Computed values

HSE06 gives CaAgAl4Ge2 (space group R-3m) a DOS within ~0.2 eV of E_F of 0.146 states/eV per atom.